Computed values

Compound	Theory	Electron effective mass m* [m₀]	lab value
cubic barium stannate	GLLB-SC	0.21	BaSnO3 (cubic perovskite, Pm-3m): electron mass 0.36 m_e (film, 7.6e+20 carriers per cm³, heavily n-type doped, nonparabolic band)